First-principles data

BaGeAs2O8 (C2/m) by r2SCAN meta-GGA → a 8.106 Å, b-axis lattice constant 5.324 Å, cell parameter along the c axis 7.813 Å, mass density 4.823 g/cm³, β (conventional cell) 94.98 degrees, shortest Ge–neighbor distance in the first coordination shell 1.845 Å
NaCa2CsCl6 (R3), lattice parameters set to NaSr2CsCl6 values by BLYP → computed minimum direct band gap 4.889 eV
EuGe2-type barium disilicide by DFT (PBEsol) → DOS near EF (about ±0.4 eV) 0.357 states/eV per atom, isotropic shear modulus μ (Hill approximation) 42.20 GPa, E_Hill 101.7 GPa, elastic constant C11 125.1 GPa, elastic constant C12 35.61 GPa, elastic constant C13 31.56 GPa
Nb2MoRh (Fm-3m) by DFT (PBEsol) → DOS near EF (about ±0.2 eV) 1.057 states/eV per atom, mean carrier speed at the Fermi energy 3.497 10⁵ m/s, isotropic shear modulus μ (Hill approximation) 83.91 GPa, E_Hill 225.1 GPa, elastic constant C11 346.5 GPa, elastic constant C12 181.4 GPa
Mg2Cd3S3Se2 (R3m), biaxially strained by -3% in the (0001) plane by DFT (PBEsol) → E_strain 13.33 meV atom⁻¹, average in-plane stress (tensile positive) -2.865 GPa
RbGaO2 (I-42d) by MACE-MPA-0 (machine-learned potential) → K0 61 GPa
InGeS3 (P-31m) by r2SCAN+D3(BJ) → softest optical mode frequency at q = 0 (negative if unstable) 58.02 cm^-1
ZrAuCl6 (P-1), -3% biaxial strain in the (010) plane, other dimensions held by HSE06+D3(BJ) → computed Eg 0.0 eV
NbNi (P4/mmm) by SOGGA11 → elastic constant C44 92.21 GPa
Lu2BiPO6 (R3m) by MACE-MPA-0+D3(BJ) (machine-learned potential) → K0 81 GPa
MgCdSi2P4 (I-4), biaxially strained by -1.2% in the (001) plane by HISS → V/N 21 A^3/atom
InAu2Sb (Pm), uniaxial [010] strain of -0.75% by r2SCAN meta-GGA → a 4.179 Å, b-axis lattice constant 3.899 Å, cell parameter along the c axis 5.577 Å, mass density 11.84 g/cm³, ⟨dNN⟩ 2.802 Å, shortest Sb–neighbor distance in the first coordination shell 2.806 Å
LuTiAl6 (P-6m2) by PET-OMat-S (machine-learned potential) (remark: without LO-TO splitting) → highest Γ-point phonon frequency 310 cm^-1
Ti2ZnAl3 (R-3m) by DFT (PBEsol) → DOS near EF (about ±0.2 eV) 0.622 states/eV per atom, isotropic shear modulus μ (Hill approximation) 100.5 GPa, E_Hill 235.8 GPa, elastic constant C11 252.9 GPa, elastic constant C12 50.62 GPa, elastic constant C13 54.02 GPa
YZrC2 (P4/mmm) by DFT-LDA → V/N 14 A^3/atom
L12 TaRh3 (Pm-3m), uniaxial [001] strain of -2.4% by HSE06 hybrid DFT → computed Eg 0.0 eV
CuAg7Ge (Imm2) by r2SCAN meta-GGA → mass density 9.860 g/cm³, ⟨dNN⟩ 2.803 Å, a 4.052 Å, b-axis lattice constant 8.628 Å, cell parameter along the c axis 8.587 Å, average distance d_avg from Cu to the 12 nearest atoms 2.832 Å
SrThCl6 (R-3) by SevenNet-0 (machine-learned potential) (remark: doubtful: it relaxed to a cell whose proportions differ from the given one's by over 8%) → isotropic shear modulus μ (Hill approximation) 4.00 GPa, E_Hill 9.54 GPa, elastic constant C11 9.95 GPa, elastic constant C12 0.19 GPa, elastic constant C13 4.14 GPa, elastic constant C33 11.67 GPa
Pt10GaSn (P-1) by r2SCAN meta-GGA → average distance d_avg from Ga to the 12 nearest atoms 2.779 Å
Cd3SnS2Se2 (Cmmm) by r2SCAN+SOC → DOS near EF (about ±0.2 eV) 0.118 states/eV per atom
Ir2Cu2Pt (C2/m) by DFT (PBEsol) (remark: doubtful: it relaxed to a cell whose proportions differ from the given one's by over 8%) → DOS near EF (about ±0.2 eV) 0.717 states/eV per atom, isotropic shear modulus μ (Hill approximation) 116.9 GPa, E_Hill 306.2 GPa, elastic constant C11 495.2 GPa, elastic constant C12 182.5 GPa, elastic constant C13 161.9 GPa
LuSc4 (I4/mmm) by PET-OMat-S (machine-learned potential) → V/N 26 A^3/atom
TiIn3N4 (Pm) by HSE06 hybrid DFT → softest optical mode frequency at q = 0 (negative if unstable) 86.11 cm^-1
Ti3NbAl2C2 (P3m1) by r2SCAN+D3(BJ)-ATM+SOC → V/N 14 A^3/atom